DFT results

Compound & Space group & Method & Elastic stiffness C11 [GPa] & Elastic stiffness C12 [GPa] & Elastic stiffness C13 [GPa] & Elastic stiffness C22 [GPa] & Elastic stiffness C23 [GPa] & Elastic stiffness C33 [GPa] \\
\hline
monoclinic Co2Ni4Zn & No. 12 & r2SCAN & 332 & 176 & 109 & 267 & 159 & 326 \\